Computed values

* Hf2TiC3 (I4/mmm): PBEsol mean density of states in a window of roughly ±0.2 eV centred on EF 0.140 states/eV per atom, Hill shear modulus 186.1 GPa, VRH Young's modulus 448.7 GPa, second-order elastic constant C11 498.9 GPa, second-order elastic constant C12 154.2 GPa, second-order elastic constant C13 107.2 GPa
* HfAu2Al (P6_3/mmc): PBEsol mean density of states in a window of roughly ±0.2 eV centred on EF 0.436 states/eV per atom, Hill shear modulus 56.48 GPa, VRH Young's modulus 151.4 GPa, second-order elastic constant C11 229.2 GPa, second-order elastic constant C12 132.5 GPa, second-order elastic constant C13 111.1 GPa
* lutetium monoxide (P6_3/mmc): PBEsol mean density of states in a window of roughly ±0.2 eV centred on EF 0.279 states/eV per atom, mean Fermi speed 4.545 10⁵ m/s, unscreened plasma energy averaged over polarisation directions 5.122 eV, bare in-plane plasma frequency ωp,ab 3.865 eV, unscreened plasma frequency along c 6.989 eV, product of resistivity and electron mean free path, averaged over directions 12.47 10⁻¹⁶ Ω m²
* L11 PtPd: PBEsol mean density of states in a window of roughly ±0.2 eV centred on EF 1.877 states/eV per atom, mean Fermi speed 3.523 10⁵ m/s, Hill shear modulus 69.60 GPa, VRH Young's modulus 191.1 GPa, second-order elastic constant C11 369.3 GPa, second-order elastic constant C12 203.6 GPa
* ZrNiSi (P6_3mc), fixed TiNiSi cell: LDA mean density of states in a window of roughly ±0.2 eV centred on EF 0.249 states/eV per atom
* cupric oxide (P4_2/mmc), -2.4% uniaxial deformation along [100], cell otherwise fixed: r2SCAN mean density of states in a window of roughly ±0.2 eV centred on EF 0.557 states/eV per atom, mean Fermi speed 2.941 10⁵ m/s, strain energy 4.612 meV/atom, applied uniaxial stress (σ > 0 for tension) -5.820 GPa
* BaZnSi3 (I-4m2): HSE06 mean density of states in a window of roughly ±0.2 eV centred on EF 0.269 states/eV per atom
* MnFe2Ru (I4/mmm): LDA mean density of states in a window of roughly ±0.2 eV centred on EF 1.502 states/eV per atom, mean Fermi speed 3.432 10⁵ m/s